{"formula": "AlNiRu2", "sg": "Pmm2", "xc": "rSCAN", "remark": "doubtful: it includes the strain energy of another functional's geometry", "formation energy per atom [eV per atom]": -0.22}
{"formula": "AsMnOSc", "sg": "P4/nmm", "xc": "rVV10", "electronic DOS in a window of about ±0.2 eV centered on the Fermi energy [states/eV per atom]": 0.383, "spin polarization around the Fermi energy [%]": -37.66, "maximum local spin moment [μ_B]": 1.737}
{"formula": "ordered HgGaS1.5Te0.5", "sg": "P3m1", "case": "1 GPa", "xc": "rVV10", "electronic DOS in a window of about ±0.2 eV centered on the Fermi energy [states/eV per atom]": 0.553}
{"formula": "CuAgHgSnSe4", "sg": "I-4", "xc": "DFT (PBEsol)", "average volume per atom [Å3/atom]": 25.7}
{"formula": "ordered Mg0.5Zn0.5O", "sg": "I-42d", "xc": "r2SCAN+D3(BJ)-ATM", "average volume per atom [Å3/atom]": 11.7}
{"formula": "CaCd2Cs2S4", "sg": "C2/m", "xc": "DFT (PBEsol)", "calculated energy gap [eV]": 1.95}
{"formula": "HfMoSi", "sg": "P-62m", "xc": "BEEF-vdW", "formation energy per atom [eV per atom]": -0.63}
{"formula": "Co2MnPd3Ti3Zr3", "sg": "Cmm2", "xc": "BEEF-vdW", "average volume per atom [Å3/atom]": 16.0}
{"formula": "AuPt5", "sg": "P4/mmm", "case": "15 GPa", "xc": "DFT (PBEsol)", "remark": "without LO-TO splitting", "highest-frequency Γ mode without LO–TO splitting [cm-1]": 215}
{"formula": "CoGeTa4", "sg": "I422", "xc": "DFT (LDA)", "average volume per atom [Å3/atom]": 15.5}
{"formula": "KNaSe", "sg": "F-43m", "xc": "PET-OMAD-S (machine-learned potential)", "bulk modulus B [GPa]": 20}
{"formula": "GeSSc4Te6", "sg": "P-3m1", "xc": "rVV10", "average volume per atom [Å3/atom]": 28.6}